Simulation summary

At the PBEsol ΔSCF on r2SCAN+rVV10 geometries level, an O atom (bonded to C and Al, and to Al of the surface) of intact adsorbed AlMe2(OiPr) on clean α-Al2O3(0001) (adsorbate coverage of 0.73 per nm²) (remark: its lab check passed, but had no case like this; at best metastable, as a reacted form is lower) shows a binding energy Eb of the oxygen 1s level with respect to the vacuum level of the surface without adsorbates (calibrated to one measured line) of 537.52 eV and an O 1s CLS relative to the substrate component of 2.05 eV.

At the PBEsol ΔSCF on r2SCAN+rVV10 geometries level, an O atom (in C5HF6O2; bonded to C, and to Si of the surface) of reacted hexafluoroacetylacetone (enol) (split into C5HF6O2 (on Si) and H (on O)) on dried amorphous SiO2, with strained, exposed Si and 1.4 free OH per nm² (coverage 0.69 per nm²) (remark: its lab check passed, but had no case like this; one small patch, and a learned potential made the glass; the surface is metastable, as it has a lower form; other products may be lower) shows a binding energy Eb of the oxygen 1s level with respect to the vacuum level of the surface without adsorbates (calibrated to one measured line) of 539.40 eV and an O 1s CLS relative to the substrate component of 1.23 eV.